Calculated properties

| formula | symmetry | system | method | remark | result |
|---|---|---|---|---|---|
| monoclinic (P21/c) Hf0.5Zr0.5O2 with Ti on 6.25% of the cation sites | - | clamped to the polar phase's (111) plane at 0% biaxial strain, in its own lowest orientation, one quasi-random Hf15Zr15Ti2O64 cell | PBEsol | not checked against measurements | mean static permittivity (at fixed strain) 26.5; static permittivity normal to the film (at fixed strain, with its long axis at about 55° to the film's normal, its twofold axis at about 55° to the film's normal and the normal within its acute angle) 22.8; mean optical permittivity 5.22; lowest principal static permittivity (at fixed strain) 17.7; middle principal static permittivity (at fixed strain) 25.5; highest principal static permittivity (at fixed strain) 36.2 |
| monoclinic Pd5Bi2 | C2/m, No. 12 | r2SCAN structure, axes b < c < a | r2SCAN + Boltzmann transport with a constant relaxation time | this method missed its lab check on Hall coefficients for a constant mean free path | ordinary weak-field Hall coefficient at 295 K (negative if electron-like) (averaged over directions) 0.704 ×10⁻¹⁰ m³/C |
| indium zinc oxide (amorphous, 1 In per 1 Zn) | - | O atom (bonded to 2 In and 2 Zn at 1.95 to 2.49 Å), defect-free, quenched sample 4 | r2SCAN with semicore states | such values missed their lab check; a learned potential made the glass | quadrupole coupling C_Q of ¹⁷O -2.98 MHz |
| aqueous cleavage of the Si-H bond of SiH-H on an edge of a ten-atom cage cut from silicon and capped with H, as on a (100) face (a cluster model of silicon) by OH⁻ | - | 3 further explicit waters, etchant at 1 mol/L, associative path | PBE0-D3(BJ)/SMD//B3LYP-D4 | this method missed its lab check; the change with temperature is unreliable | log10 of the Eyring rate per bond in s⁻¹ (80 °C, 1 mol/L of etchant) 1.1 |
| Cl-covered Si0.75Ge0.25(001)-2×1, strained to the lattice of Si (−1.0%) | - | reaction H2(g) + Cl* → H* + HCl(g) (exchange with a surface group; the two bonds swap partners) at a surface Si atom, 2.36 nm² cell | r2SCAN+rVV10 | one random arrangement of the alloy | zero-point correction to the activation barrier (from the adsorbed state) 0.05 eV; zero-point correction to the transition-state energy (relative to the separated reactants) 0.08 eV; zero-point correction to the adsorption energy before reaction 0.03 eV; zero-point correction to the reaction energy (from the separated reactants to the separated products) 0.08 eV |
| gaseous Mn(MeCp)(CO)2 | - | name: dicarbonyl(methylcyclopentadienyl)manganese | ωB97M-V//ωB97X-D3(BJ) | a ground state's spin is unsure | change in the cation's energy on relaxing from the neutral's geometry -0.31 eV |
| H2S adsorbed at the bare (110) facet of NiAl | - | coverage 1.08 per nm², intact | r2SCAN+rVV10 | - | net Bader charge on the adsorbate 0.05 e; work function change on adsorption -0.69 eV |
| monoclinic InGaZnO4 | P2/m, No. 10 | gallium-site tungsten, Ga and Zn ordered in rows, charge +3, atom: Zn with 4 O at 1.91 to 2.10 Å, 3.4 Å from the defect | r2SCAN ΔSCF | such values missed their lab check, which had only other elements | core-level Zn 2p binding-energy shift (relative to the perfect crystal) 1.28 eV; initial-state part of the Zn 2p shift (relative to the perfect crystal) 1.36 eV; final-state (screening) part of the Zn 2p shift (relative to the perfect crystal) -0.08 eV |
| amorphous oxide with a metal composition of In:Ga:Zn = 2:1:3 | - | O atom (bonded to 2 In, 1 Ga and 1 Zn; 3.06 Å from the defect) at an O vacancy (charge +2; the missing O was bonded to 1 In, 1 Ga and 2 Zn; nearest metals Zn at 2.1 Å, Zn at 2.1 Å, In at 2.4 Å, Ga at 2.6 Å and In at 3.0 Å) | r2SCAN | not checked against measurements; a learned potential made the glass; without the cell's charged background, about 0.2 eV higher per unit of positive charge; with the core hole its sign may differ | initial-state O 1s binding-energy shift (relative to its element's mean in the defect-free film) -0.03 eV; initial-state O 1s binding-energy shift (relative to the same atom without the defect) -0.07 eV |
| AsH3 on clean W(110) | - | coverage 0.88 per nm², intact | rev-vdW-DF2 | the same calculation in r2SCAN+rVV10 missed its lab check; at best metastable, as a reacted form is lower in r2SCAN+rVV10 | adsorption energy (negative if bound) -1.08 eV |
| P42/mnm SnO2 with [Zr_Sn] = 1.1×10²¹ cm⁻³ (4.17% of Sn sites) | - | periodic array of neutral dopants, at the undoped r2SCAN lattice, no spin-orbit coupling | HSE06 on r2SCAN geometries | not checked against measurements | band velocity relative to the undoped band's (corrected for the array's band folding, conduction band, at the level that one electron per dopant would reach) 0.96; spectral weight kept by the unfolded band (conduction band, at the level that one electron per dopant would reach) 95 %; share of the band on Zr (conduction band, at the level that one electron per dopant would reach) 0.3 %; share of the band on the replaced atom before doping (conduction band, at the level that one electron per dopant would reach) 2.3 % |
| cubic CoSi | P2_13, No. 198 | interstitial nitrogen atom | PBEsol | not checked against measurements; it's magnetic in only some functionals | formation energy relative to that of N's most stable site (extreme Co-rich limit, where a native defect costs no energy) 0.78 eV; formation energy relative to that of N's most stable site (extreme Si-rich limit, where a native defect costs no energy) 0.86 eV; formation energy relative to that of N's most stable site (chemical potentials midway between their two extremes) 0.00 eV |
| wurtzite Al0.75Sc0.25N with Ga on 8.33% of the cation sites | - | stress-free, one quasi-random Al32Sc12Ga4N48 cell | PBEsol | - | static permittivity perpendicular to c (at fixed strain) 9.75; static permittivity along c (at fixed strain) 12.76 |
| Ta(CH2)* → Ta* + CH2* step on silicon-terminated TaSi2(10-12) | - | - | harmonic transition-state theory on optB88-vdW//rev-vdW-DF2 | the same calculation in rev-vdW-DF2 missed its lab check on barriers; the barrier may be too low, as DFT didn't follow the whole path | log10 of the forward rate constant in s⁻¹ (200 °C) 2.2; log10 of the forward rate constant in s⁻¹ (300 °C) 4.0; log10 of the forward rate constant in s⁻¹ (400 °C) 5.3 |
| gallium zinc oxide (amorphous, 1 Ga per 2 Zn) | - | Zn atom (with a share of the trapped electrons; neighbours O at 2.01, 2.04 and 2.08 Å; nearest metal Zn at 2.50 Å; 1.87 Å from the defect) at an O vacancy holding one H (charge -1; as H on metal; the missing O was bonded to 4 Zn; nearest metals Zn at 1.6 Å, Zn at 1.8 Å, Zn at 1.9 Å, Zn at 2.1 Å and Zn at 2.9 Å) | r2SCAN | a learned potential made the glass; it may ionize in a larger cell; metals trap two of the electrons, and in HSE06 such forms are almost never as stable as charge +1 | gain of s electrons in the atom's sphere (relative to the same atom without the defect) 0.08 |
| hexagonal Ru | P6_3/mmc, No. 194 | (0001) cleavage through a layer of substitutional Sc on Ru sites, 3.95 Sc per nm² or 1 per 4 primitive cells of the plane, neutral cell, cut between atomic planes 2.13 Å apart | r2SCAN | not checked against measurements | relaxed work of separation (both faces together) 4.99 J/m² |
| cubic CoAl | Pm-3m, No. 221 | freestanding 1.87 nm thick membrane with (111) surface orientation, made, 23 atomic layers, both faces Al-terminated, 300 K, current along [1-21] | PBEsol | not checked against measurements | ballistic conductance per width 11.0 G₀/nm; ballistic conductance per cross-sectional area 0.454 ×10¹⁵ S/m²; ratio to the bulk's ballistic conductance per area 1.02; ratio to the bulk's conductivity (at the same constant relaxation time) 0.800 |
| gaseous InCl2(NC4H8) | - | name: dichloro(pyrrolidino)indium | B2GP-PLYP-D3(BJ)//ωB97X-D3(BJ) | not checked against measurements | vertical ionization energy 8.52 eV; vertical electron affinity 0.47 eV; adiabatic electron affinity 1.81 eV; anion vertical detachment energy 2.59 eV |
| unsupported 5-cation-layer HfO2 (-111) slab cleaved from the monoclinic P21/c phase | - | with 3 NH3 taken up on each face per 44 Å² cell | r2SCAN+rVV10 | not checked against measurements | surface energy (mean of both faces, relative to the crystal and free NH3 at 0 K) 0.29 J/m²; energy relative to the bulk monoclinic (P21/c) phase and free NH3 at 0 K 78.9 meV per cation; energy change from the bare film (per NH3 taken up, negative if favorable) -1.101 eV |
| a stack of amorphous HfO2 between TiN(111) electrodes with 5.2 more O per nm² | - | interface 2 | HSE06 | one small model of the interface; run without spin; this method failed its lab check | electron barrier from the Fermi level to the oxide's CBM 0.88 eV |
| *SiHN(CH3)2 → *N(CH3)2 + *SiH on the Si-terminated (111) facet of C54-TiSi2 | - | - | harmonic transition-state theory on rev-vdW-DF2 | this method missed its lab check on barriers | log10 of the forward rate constant in s⁻¹ (200 °C) 6.1; log10 of the forward rate constant in s⁻¹ (300 °C) 7.1; log10 of the forward rate constant in s⁻¹ (400 °C) 7.8; log10 of the backward rate constant in s⁻¹ (300 °C, per site at unit coverages) 8.1 |
| amorphous oxide with a metal composition of In:Ga:Zn = 2:1:1 | - | In atom (bonded to 5 O; 3.30 Å from the defect) at interstitial H (charge +1; as a hydroxyl; nearest metals Ga at 2.5 Å, In at 2.7 Å, In at 3.0 Å, In at 3.3 Å and Zn at 3.5 Å) | HSE06 on r2SCAN geometries | such values missed their lab check, which had only other elements; a learned potential made the glass | quadrupole coupling C_Q of ¹¹⁵In 240 MHz |
| the gas-phase ion-pair formation e⁻ + BMe(NEt2) → BMe⁺ + NEt2⁻ + e⁻ | - | - | CCSD(T)//ωB97X-D3(BJ) | not checked against measurements | thermochemical threshold energy at 0 K 12.16 eV |
| polar orthorhombic HfO2 (space group Pca2_1) with 12.5% of the cations replaced by In and 12.5% by Nb | - | stress-free, one quasi-random Hf24In4Nb4O64 cell | LDA | not checked against measurements | Hill bulk modulus 218 GPa; Hill shear modulus 110 GPa |
| rutile SnO2 | P4_2/mnm, No. 136 | tin-site magnesium | r2SCAN | this charge state isn't settled | Bader charge of the Mg atom (defect charge +2) 1.76 e; Bader charge of the Mg atom (defect charge +1) 1.76 e; Bader charge of the Mg atom (defect charge -1) 1.77 e; Bader charge of the Mg atom (defect charge -2) 1.77 e |
| gas-phase ion-pair formation e⁻ + ZnCl(NEt2) → Zn(NEt2)⁺ + Cl⁻ + e⁻ | - | - | PBE0-D3(BJ)//ωB97X-D3(BJ) | not checked against measurements | thermochemical threshold energy at 0 K 8.05 eV |
| indium gallium oxide (amorphous, 3 In per 1 Ga) | - | In atom (bonded to 5 O; 3.02 Å from the defect) at an O vacancy holding two H (charge 0; as two H on metals; the missing O was bonded to 1 In and 2 Ga; nearest metals Ga at 1.9 Å, Ga at 2.0 Å, In at 2.3 Å, In at 3.2 Å and Ga at 3.2 Å) | r2SCAN | not checked against measurements; a learned potential made the glass; with the core hole its sign may differ | initial-state In 1s binding-energy shift (relative to its element's mean in the defect-free film) -0.47 eV; initial-state In 1s binding-energy shift (relative to the same atom without the defect) -0.11 eV |
| the aqueous oxidation of the Ge-Si bond of GeHF2-SiH3 (a cluster model of SiGe) by peracetic acid | - | 3 further explicit waters, etchant at 1 mol/L, multistep oxidation | ωB97M-V/SMD//B3LYP-D4 | this method missed its lab check; ωB97M-V's barriers for Ge and SiGe are far above those from measured etch rates | gas-phase electronic part of the Gibbs energy barrier at 25 °C 87.3 kJ/mol; continuum solvation part of the Gibbs energy barrier at 25 °C -65.9 kJ/mol; zero-point part of the Gibbs energy barrier at 25 °C 3.2 kJ/mol; thermal enthalpy part of the Gibbs energy barrier at 25 °C -1.9 kJ/mol; entropic (-TΔS) part of the Gibbs energy barrier at 25 °C 56.3 kJ/mol |
| encounter complex in the gas-phase addition reaction of MoOCl3 with BH3 yielding MoH(BH2O)Cl3 | - | doublet | ωB97X-D3(BJ) | - | net spin population on the first reactant's atoms 0.98 |
| second intermediate in the aqueous cleavage of the Ti-O bond of Ti(OH)3-OSi(OH)3 (a cluster model of a silicate of Ti) by HCl | - | 3 further explicit waters, etchant at 1 mol/L, its parts already together, a path on which the metal first binds the new group; at this point: with the bond whole and a new group other than water on the metal | ωB97M-V/SMD//B3LYP-D4 | - | Ti-O Wiberg bond order (bond to the leaving group) 0.33; intrinsic atomic orbital charge on the central Ti 1.34 e; intrinsic atomic orbital charge on the leaving O -0.86 e; Ti-Cl Wiberg bond order (new bond) 0.66 |
| clean (10-10)-oriented AlN surface | - | reaction GaCl3(g) → GaCl2* + Cl* (dissociative adsorption; GaCl2 goes to the N atom and Cl to the Al atom) at two bonded surface atoms (bare Al and bare N), 1.23 nm² cell | r2SCAN+rVV10 | the saddle covers only a later part of the step; the saddle may be that of another motion | Bader charge of the reacting Al atom at the transition state 2.50 e; Bader charge of the reacting N atom at the transition state -2.23 e; Bader charge of the reacting Ga atom at the transition state 1.62 e; Bader charge of the reacting Cl atom at the transition state -0.84 e |
| Si2H6 on clean Ge(100)-p(2×2) with buckled dimers | - | coverage 0.78 per nm², intact | rev-vdW-DF2//r2SCAN+rVV10 | the same calculation in r2SCAN+rVV10 missed its lab check; at best metastable, as a reacted form is lower in r2SCAN+rVV10 | adsorption energy (negative if bound) -0.46 eV |